Computed values

LiVH4P4O14 in P-1, no. 2; r2SCAN+U+rVV10; net magnetic moment 0.0 μB/atom
K3NaSe4 in Immm; HSE06 hybrid DFT; calculated least direct gap 1.74 eV; calculated band gap with spin-orbit coupling 1.25 eV
Sc6Mn2Sb in Immm; r2SCAN meta-GGA; largest spin moment within a sphere 3.14 μB
Hf2Si in P63/mmc, no. 194; r2SCAN meta-GGA; plasma frequency 2.47 eV; rms Fermi velocity 4.25 ×10⁵ m/s; resistivity times mean free path 38.1 ×10⁻¹⁶ Ω m²; lowest plasma frequency 2.05 eV; highest plasma frequency 3.15 eV; resistivity times mean free path along best axis 25.5 ×10⁻¹⁶ Ω m²